DFT results

C11H8N2 (P-1) | r²SCAN+rVV10 | average volume of carbon atoms by Bader partitioning: 10.1 Å3 | average volume of hydrogen atoms by Bader partitioning: 6.4 Å3 | average volume of nitrogen atoms by Bader partitioning: 21.8 Å3
M'-type TmTaO4 | r²SCAN | average volume of thulium atoms by Bader partitioning: 11.7 Å3 | average volume of tantalum atoms by Bader partitioning: 9.3 Å3 | average volume of oxygen atoms by Bader partitioning: 12.5 Å3
NaPa2Cl11 (Ibam) | r²SCAN+rVV10 | average volume of sodium atoms by Bader partitioning: 10.7 Å3 | average volume of protactinium atoms by Bader partitioning: 17.7 Å3 | average volume of chlorine atoms by Bader partitioning: 33.7 Å3
Ag2SbTeSe4 (C2/c) | r²SCAN | average volume of silver atoms by Bader partitioning: 19.9 Å3 | average volume of antimony atoms by Bader partitioning: 22.7 Å3 | average volume of tellurium atoms by Bader partitioning: 27.0 Å3 | average volume of selenium atoms by Bader partitioning: 26.2 Å3
Sr2ZnSnSe5 (Cmc21) | r²SCAN+rVV10 | average volume of strontium atoms by Bader partitioning: 19.3 Å3 | average volume of zinc atoms by Bader partitioning: 14.4 Å3 | average volume of tin atoms by Bader partitioning: 17.4 Å3 | average volume of selenium atoms by Bader partitioning: 32.8 Å3
Y3Nb3Ru10B4 (Amm2) | r²SCAN | average volume of yttrium atoms by Bader partitioning: 13.0 Å3 | average volume of niobium atoms by Bader partitioning: 13.1 Å3 | average volume of ruthenium atoms by Bader partitioning: 17.2 Å3 | average volume of boron atoms by Bader partitioning: 8.2 Å3
Fe2IrB (Cmcm) | r²SCAN | average volume of iron atoms by Bader partitioning: 9.5 Å3 | average volume of iridium atoms by Bader partitioning: 16.6 Å3 | average volume of boron atoms by Bader partitioning: 7.5 Å3
Cs2KCuCl6 (Fm-3m) | r²SCAN+rVV10 | average volume of cesium atoms by Bader partitioning: 38.4 Å3 | average volume of potassium atoms by Bader partitioning: 18.8 Å3 | average volume of copper atoms by Bader partitioning: 9.2 Å3 | average volume of chlorine atoms by Bader partitioning: 31.3 Å3